DFT results

SevenNet-0 (machine-learned potential) run on C15b HfNi5 finished: volume = 12.3 Å³/atom
GGA-PBE run on orthorhombic C1 Cd3 Te1 in Pmmm, under an applied pressure of 4 GPa finished: density of states within about 0.2 eV of the Fermi level = 0.233 states/eV per atom